Formula; Space group; Theory; Result
IrCaSr₂; Pnma; DFT-r2SCAN; "first-neighbor distance r(Ca–Ir) 2.81 angstrom; first-neighbor distance r(Sr–Ir) 3.09 angstrom"
K2VSe3; P-1; r2SCAN+rVV10; "first-neighbor distance r(V–Se) 2.27 angstrom; first-neighbor distance r(K–Se) 3.28 angstrom"
SnInSc₂; P4/mmm; DFT-r2SCAN; "first-neighbor distance r(Sc–In) 3.15 angstrom; first-neighbor distance r(Sc–Sn) 3.15 angstrom"
Ir₃Te₂Se₄; C2/m; DFT-r2SCAN; "first-neighbor distance r(Ir–Se) 2.51 angstrom; first-neighbor distance r(Ir–Te) 2.58 angstrom"
VTiTlO₆; P4₂nm; DFT-r2SCAN; "first-neighbor distance r(V–O) 1.84 angstrom; first-neighbor distance r(Ti–O) 1.95 angstrom; first-neighbor distance r(Tl–O) 2.16 angstrom"
Mg6VH16; Fm-3m; DFT-r2SCAN; "first-neighbor distance r(V–H) 1.78 angstrom; first-neighbor distance r(Mg–H) 1.94 angstrom"
Mn2PdAu5; Pbam; DFT-r2SCAN; "first-neighbor distance r(Mn–Au) 2.80 angstrom; first-neighbor distance r(Mn–Pd) 2.83 angstrom; first-neighbor distance r(Pd–Au) 2.84 angstrom; closest Au–Au contact distance 2.86 angstrom"
PtRh₂B₂; Cc; DFT-r2SCAN; "closest B–B contact distance 1.99 angstrom; first-neighbor distance r(Rh–B) 2.10 angstrom; first-neighbor distance r(Pt–B) 2.17 angstrom"